Calculated properties

According to DFT-HSE06, tetragonal perovskite SrHfO3 (+2% biaxial strain in the (001) plane) has a computed E_gap of 5.61 eV. Experiment gives unstrained SrHfO3 (cubic perovskite, Pm-3m) a band gap of 6.1 eV. At the PET-OMat-S (machine-learned potential) level, AgY4Ga3 [#123] shows a lowest Γ-point phonon frequency excluding acoustic modes (imaginary reported as negative) of 40.99 cm^-1. According to DFT-PBEsol, TaNbP2O10 [#38] has a computed E_gap of 2.87 eV. At the MN12-SX level, Tl3VO4 [#44] shows a computed E_gap of 3.40 eV. According to RPA@r²SCAN, V2MoP3 [#155] has a MoP–VP mixing energy (P-6m2 endmembers as reference) of -7.362 meV atom⁻¹. At the DFT-PBEsol level, Ta3Mn3Ir3Al2Tl [#44] shows an ω_max(Γ) of the simulation cell of 323.8 cm^-1 and a TaMnIrAl–TaMnIrTl mixing energy (F-43m endmembers as reference) of 5.953 meV atom⁻¹. According to DFT-PBEsol, TaTiSiC3 [#156] has a bulk modulus of 196 GPa. At the DFT-HSE06 level, Hf2RuCu [Fm-3m] (remark: without LO-TO splitting) shows an ω_max(Γ) of 162 cm^-1.